Q: What does r2SCAN give for LaNbGe in I4/mmm?
A: The cell volume per atom is 23.7 Å^3/atom.

Task: estimate the r²SCAN+U result for manganese iron cyclotetraphosphate in C2/c.
Answer: cell volume per atom 12.4 Å^3/atom